| Compound | Symmetry | Method | Remark | Conduction-band effective mass [m0] |
|---|---|---|---|---|
| SnGeSTe | Pmn21 | r2SCAN+rVV10 | doubtful: two programs disagree under rVV10 | 0.43 |
| Ca5S6Sr | C2/m | v2-sregTM | doubtful | 0.42 |